{"formula": "CaCrO4", "sg": "I41/amd, #141", "xc": "the study of doping limits (r2SCAN, against HSE06's band edges)", "n-type doping limit below the conduction band minimum [eV]": -1.18, "p-type doping limit above the VBM [eV]": 1.44}
{"formula": "Sr3Mg8Cd(PO4)8", "sg": "P-3, #147", "case": "ISPIN = 1", "xc": "PBE0", "calculated minimum vertical gap between the valence and conduction bands [eV]": 7.30, "crystal density [g/cm^3]": 3.10}
{"formula": "BaY2F8", "sg": "C2/m, #12", "xc": "r2SCAN+rVV10", "E_f [eV/atom]": -4.48}
{"formula": "Ag8Hg3MnGe4O16", "sg": "Imm2", "xc": "r2SCAN", "elastic shear modulus [GPa]": 12, "Young modulus [GPa]": 35}